Simulation summary

CsFeO2 (space group Ima2), transition: Néel by r2SCAN+U fit to orders -> mean-field Néel temperature T_N from energy mapping 1404 K, Curie-Weiss temperature from energy mapping -1497 K, magnon bandwidth from energy mapping 145 meV, magnon velocity vm by energy-mapping analysis 48.4 km/s
MnLi3PS (space group P4/nmm, no. 129), transition: Néel by r2SCAN+rVV10 fit to orders, mean field -> mean-field Néel temperature T_N from energy mapping 1680 K
Rh2MnSe4 (space group Fd-3m, no. 227), transition: Néel by r2SCAN+rVV10 fit to orders, mean field -> mean-field Néel temperature T_N from energy mapping 326 K
NiSr2O2Cl2 (space group I4/mmm, no. 139), transition: Néel by r2SCAN+U fit to orders, mean field -> mean-field Néel temperature T_N from energy mapping 353 K